{"compound": "monoclinic ZrO2", "space_group": "P21/c, no. 14", "system": "complex formed by interstitial H and C on the O site (H_i–C_O), q = -1, 4-fold coordinated O site, host O–Zr bond lengths 2.15–2.27 Å", "method": "r2SCAN", "O Bader charge averaged over 2 atoms of the type with the lower signed value among 2 types 3.1 Å from the defect center [e]": -1.35, "Bader charge on a single O atom at 3.1 Å from the defect centre, the higher of 2 distinct values there [e]": -1.29, "Bader atomic charge at a single Zr site (distance to defect centre: 3.3 Å) [e]": 2.65, "Bader atomic charge at a single O site (distance to defect centre: 3.4 Å) [e]": -1.36, "Bader atomic charge at a single O site (distance to defect centre: 4.7 Å) [e]": -1.30}
{"compound": "Na + Kr system (two neutral atoms in free space)", "system": "positive sign corresponds to δ+ on Kr, lowest electronic state obtained", "method": "scalar-relativistic r2SCAN", "dipole moment at R = 3 Å [D]": 1.91, "dipole moment at R = 3.25 Å [D]": 1.45, "dipole moment at R = 3.5 Å [D]": 1.03}
{"compound": "a-TiO2 (4.1 OH/nm²)", "system": "reaction O-H* + Ru(dmpd)2 → O-Ru(dmpd)* + Hdmpd (Ru(dmpd)2 = bis(2,4-dimethylpentadienyl)ruthenium), slab cell with a surface area of 1.46 nm²", "method": "HSE06-D3(BJ)//r2SCAN+rVV10", "remark": "not checked against measurements; one patch of a glass that a learned potential made", "energy of the adsorbed products relative to the separated reactants [eV]": -1.48, "net reaction energy with reactants and products at infinite separation [eV]": 0.42, "by-product desorption energy [eV]": 1.89}
{"compound": "Ir(111) with 3.9 F per nm² on its terrace", "system": "etch step *IrF3 + *F → IrF4(g) (the Ir is an adatom, and takes F from the terrace), 1.02 nm² cell", "method": "RPBE//r2SCAN+rVV10", "remark": "not checked against measurements; the open-shell product is less sure", "net reaction energy after product desorption [eV]": 1.35, "E_des of the gaseous product [eV]": 0.73, "product desorption energy, starting from its lowest-energy adsorption mode found [eV]": 0.83}
{"compound": "regular Ga-O bonding site near the all-amorphous interface of Al2O3 on InGa3Zn2O8", "system": "0.9 Å into the amorphous InGa3Zn2O8 from interface 2, total charge 0, reaction: Ga-O + H2 → Ga-H + H-O", "method": "r2SCAN", "remark": "one path at one site in one model; not checked against measurements", "forward barrier height [eV]": 0.96, "backward barrier [eV]": 0.29, "reaction energy (negative = exothermic) [eV]": 0.67}
{"compound": "the aqueous conversion of [Ni(C4H4O5)(H2O)5] (octahedral, triplet, ligand bound by 1 carboxyl O, protonated at alcohol O) to [Ni(C4H4O5)(H2O)4] (octahedral, triplet, ligand bound by 1 alcohol OH and 1 carboxyl O, protonated at coordinated alcohol O)", "system": "balanced by liquid water; ligand, in any protonation state: L-malate", "method": "LC-ωPBE-D3(BJ)/SMD//B3LYP-D4 with no outer waters", "remark": "not checked against measurements", "Gibbs energy change under standard-state conditions at 25 °C [kJ/mol]": 1.3}
{"compound": "SiHCl3(a) → SiCl3(a) + H(a) on the Si-terminated (111) face of TiSi2, Strukturbericht C54", "method": "harmonic transition-state theory on rev-vdW-DF2", "remark": "this method missed its lab check on barriers; an adsorbed state has a lower form, perhaps behind a barrier; a pose with a barely broken bond is lower; an earlier saddle may be higher; only an estimate, as no saddle converged", "log₁₀ of the forward rate constant kf (s⁻¹) at 200 °C": 12.6, "log₁₀ of the forward rate constant kf (s⁻¹) at 300 °C": 12.5, "log₁₀ of the forward rate constant kf (s⁻¹) at 400 °C": 12.4}
{"compound": "Si substituting for Co at the asymmetric 61.9° grain boundary (1 -5 5)/(-7 -1 1) (Σ17) in fluorite CoSi2", "system": "3.96 antisite defects per nm², lowest-energy structure found", "method": "PBEsol", "remark": "not checked against measurements", "total segregation energy divided by the number of antisite atoms (from substitutional sites in bulk CoSi2, negative if bound) [eV]": -0.53}
{"compound": "loss of one I atom from adsorbed SiBr2I2 to the surface, forming SiBr2I* and I*, on Si-terminated NbSi2(10-12)", "method": "harmonic transition-state theory on optB88-vdW//rev-vdW-DF2", "remark": "the same calculation in rev-vdW-DF2 missed its lab check on barriers", "log₁₀ of the forward rate constant kf (s⁻¹) at 200 °C": 12.7, "log₁₀ of the forward rate constant kf (s⁻¹) at 300 °C": 12.7, "log₁₀ of the forward rate constant kf (s⁻¹) at 400 °C": 12.7, "log10(k_rev/s⁻¹) at 300 °C, per site at unit coverages": -1.3, "log10 of the fraction of gas-phase collisions with the surface that lead to reaction at 300 °C": 0.0}
{"compound": "Al(111) surface carrying 10.9 adsorbed chlorine atoms per nm², with no termination before adsorption", "system": "reaction HCl(g) → Cl(surface) + 1/2 H2(g), A = 0.83 nm² per surface cell", "method": "r2SCAN+rVV10", "remark": "this method missed its lab check; a rebuilt layer, which a real surface needn't reach", "average ΔE of reaction over the coverage range from zero to the present coverage [eV]": -1.38}
{"compound": "amorphous ternary oxide containing indium and gallium in a mole ratio of 1 to 5", "system": "O atom (neighbours Ga at 1.87 Å (which has 4 O), Ga at 1.87 Å (4 O), Ga at 1.92 Å (3 O); 3.24 Å from the defect) at an O vacancy (charge +1; the missing O was bonded to 3 Ga; nearest metals Ga at 1.7 Å, Ga at 2.7 Å, Ga at 2.7 Å, Ga at 3.2 Å and Ga at 3.3 Å)", "method": "LAK on r2SCAN geometries", "remark": "a learned potential made the glass; this form is never the stable one in HSE06", "s-projected atomic spin population (PAW sphere) [electrons]": 0.007, "l = 1 projected spin population in the atom's PAW augmentation sphere [electrons]": 0.043}
{"compound": "gas-phase dissociative electron attachment e⁻ + HfCl2(NMe2) → HfCl(NMe2) + Cl⁻", "method": "r2SCAN-D4//ωB97X-D3(BJ)", "remark": "not checked against measurements; the spin-orbit correction may lower a closed shell slightly too much", "thermodynamic threshold (T = 0 K) [eV]": 1.92}